Calculated properties

At the WC level, chlorine replacing sulfur (next to 3 Al and 1 Zn) in Al5 S8 Zn1 (F-43m) (substitution level 1/32) (remark: doubtful) shows an average DOS within approximately ±0.4 eV of the Fermi level of 0.155 states/eV per atom.
At the DFT-PBEsol level, a (001) slab of Ge1 V1 Zr1 (I4/mmm) (21.6 Å thin film) shows a work function of 3.0 eV.
At the DFT-PBEsol level, Zn substituting for Al in Zr2V3Al (R-3m) (1 in 4) shows an average DOS within approximately ±0.4 eV of the Fermi level of 1.469 states/eV per atom.
At the vdW-DF-C09 level, Sc3ZnN (Imma) (remark: doubtful: it includes the strain energy of another functional's geometry) shows a formation enthalpy of -1.2 eV/atom.
According to DFT (LDA), the neutral zinc vacancy in Cu4 Zn1 Zr1 (F-43m) (calculated in a cell of 24 atoms) has an average DOS within approximately ±0.4 eV of the Fermi level of 0.480 states/eV per atom.
According to DFT (LDA), a free-standing 2D crystal of Mo1 Se4 Ta1 has an IP of 5.6 eV.
According to DFT (r2SCAN), a (100) slab of As2 Co1 La1 (P4/nmm) (11.7 Å thin film) (remark: doubtful: the cells may be in different spin or electronic states, so their differences needn't come from the stated change) has an average DOS within approximately ±0.2 eV of the Fermi level of 0.382 states/eV per atom, a spin polarization near E_F of -16.63 % and a largest local magnetic moment (spin contribution) of 1.536 Bohr magnetons.
At the r2SCAN+D3(BJ) level, a sheet of Hf3S5Te (P31m) (4 layers) shows a hole eff. mass (directional harmonic avg.) of 0.276 m₀.
At the DFT (r2SCAN) level, Ag3 Al1 Ga6 In2 La3 (F222) shows a formation enthalpy of -0.6 eV/atom.
At the DFT-PBEsol level, a (0001) slab of Mo4 Nb5 (P-3m1) (8.3 Å thin film) shows a work function of 3.8 eV.
According to rev-vdW-DF2, a neutral tellurium antisite on the selenium site (site 1 of 2) in Mo1 Se2 Te4 W2 (P3m1) (relative to the pure elements, supercell of 36 atoms) has a defect formation energy of 0.6 eV.
According to DFT (r2SCAN), a (010) slab of K1 Na1 Pd1 S2 (Cmc2_1) (11.0 Å thin film) has an electron affinity χ of 3.3 eV.
At the DFT (r2SCAN) level, lead replacing copper in Ag1 Cd1 Cu1 Si1 Te4 (I-4) (20% Pb doping) shows a lattice constant a of 6.315 Å, a unit cell dimension c of 12.37 Å, a ⟨d_NN⟩ (dopant site, 4-fold coordination) of 3.089 Å and a volume change per atom of 3.839 %.
According to DFT-PBEsol, C1 Cu1 S2 Sb2 (Cm) has a lattice constant a of 6.234 Å, a unit-cell edge length b of 3.603 Å, a unit cell dimension c of 9.782 Å, a crystal density of 5.792 g/cm3, a mean nearest-neighbor separation of 2.340 Å and a mean Cu–neighbor distance (4 nearest neighbors) of 2.236 Å.
According to WC, FeCuO3 (R-3) (remark: not the ground state; doubtful: the moment doesn't fit the electron count, so bands are partly filled on this k-mesh) has a largest local magnetic moment (spin contribution) of 2.043 Bohr magnetons.
According to MACE-MPA-0 (machine-learned potential), La1 Mg1 Pt1 (P4/nmm) has a formation enthalpy of -0.9 eV/atom.
According to r2SCAN+D3(BJ)-ATM, antimony replacing silicon in wurtzite-stannite MgCu2SiS4 (substitution level 1/4) has an energy of substitution of 2.8 eV.
At the DFT (r2SCAN) level, Cd1 O3 Zn2 (Cmc2_1) shows a bulk modulus K of 135 GPa.
At the hybrid DFT (HSE06) level, Ga1 Pd2 Sc2 (Immm) (remark: doubtful: it includes the strain energy of another functional's geometry) shows a formation enthalpy of -1.0 eV/atom.
According to DFT (LDA), Ga substituting for In (11-fold site) in Pd2In3 (P-3m1) (1 in 27) has an average DOS within approximately ±0.4 eV of the Fermi level of 0.281 states/eV per atom.
According to DFT (r2SCAN), the neutral indium vacancy in ordered In0.25Ga0.5Al0.25As (I-4) (calculated in a cell of 40 atoms) has a mean outward NN displacement Δr around the defect of -0.246 Å and a maximum host-atom displacement Δr_max of 0.247 Å.
According to DFT-PBEsol, Au1 La1 S2 (C2/m) has a polycrystalline transverse sound velocity of 1.289 km s⁻¹ and a Debye temperature derived from elastic moduli of 144.3 K.
According to hybrid DFT (HSE06), Mo1 N2 Na4 O1 S1 (P1) has a V/N of 18 A^3/atom.
At the DFT (r2SCAN) level, the neutral nickel vacancy (site 1 of 3) in Au1 La2 Ni4 Sb3 (P-4m2) (relative to the pure elements, supercell of 30 atoms) shows a defect formation energy of 0.2 eV.
According to hybrid DFT (HSE06), a neutral native nickel interstitial in Ni2 Te1 Y2 (P-6m2) (calculated in a cell of 35 atoms) has an average DOS within approximately ±0.4 eV of the Fermi level of 0.613 states/eV per atom.
According to DFT (r2SCAN), Al1 Au1 Hf1 (P6_3/mmc) has a lattice constant a of 4.419 Å, a unit cell dimension c of 6.329 Å, a crystal density of 12.49 g/cm3, a mean nearest-neighbor separation of 2.701 Å and a shortest nearest-neighbor distance of 2.551 Å.
According to PBEsol+D3(BJ), the (010) surface of SrTlO2Br (P21/m) (6.5 Å film) has an IP of 5.4 eV.
At the r2SCAN+SOC level, a (110) slab of Au2 Hf1 Zn1 (Fm-3m) (4.6 Å thin film) shows a work function of 4.4 eV.
At the DFT-PBEsol level, tantalum replacing indium in TlSe-type In0.5Ga0.5Te (substitution level 1/8) (remark: doubtful: the cell's symmetry or starting geometry may have kept it from a lower structure) shows an energy of substitution of 2.9 eV.
According to MACE-MPA-0+D3(BJ) (machine-learned potential), a neutral Sr vacancy in CsSr2Nb3O10 (P4/mmm) (32-atom cell, from the pure elements) has a defect formation energy of 8.3 eV.
According to DFT-PBEsol, a (110) slab of Hf2 Ru1 Zn1 (P4/mmm) (6.8 Å thin film) has a work function of 4.2 eV.
According to DFT-PBEsol, TlNiGaF6 (P312) has a largest local magnetic moment (spin contribution) of 1.671 Bohr magnetons.